Within DFT-LDA, NaLi2CuTiSe4 (P-42m) is found to have a calculated band gap of 1.5 eV.
HfWC (P3m1) was studied in DFT-LDA, where its electronic density of states near the Fermi level (within about 0.2 eV) equals 0.415 states/eV per atom and its mean carrier speed at the Fermi energy equals 2.237 10⁵ m/s.
A (110) film of TiO2 (≈12-Å-thick layer) was studied in r2SCAN meta-GGA, where its valence band maximum below the vacuum level equals 7.1 eV.
The (11-20) surface plane of GaAl4As3Sb2 (R3m) (4.2 Å thick film) was studied in DFT (PBEsol), where its conduction band minimum below the vacuum level equals 3.8 eV.
The (11-20) surface plane of AlBAsSb (R3m) (3.9 Å thick film) was studied in HSE06 hybrid DFT, where its conduction band minimum below the vacuum level equals 3.8 eV.
A neutral vacant Se site (Va(Se)) (site 2 of 4) in TaW3Se8 (P-6m2) (supercell of 36 atoms) was studied in PBE+D3(BJ), where its electronic density of states near the Fermi level (within about 0.4 eV) equals 0.221 states/eV per atom.
Mg2Zn2S3Se (Pmm2) was studied in r2SCAN meta-GGA (remark: doubtful), where its direction-averaged hole mass m_h (harmonic mean) equals 0.811 m_e.
The (11-20) surface of GaAlO3 (R3c) (9.7 Å film) was studied in PBE+D3(BJ) (remark: doubtful: it includes the strain energy of another functional's geometry), where its surface energy γ equals 2.1 J/m².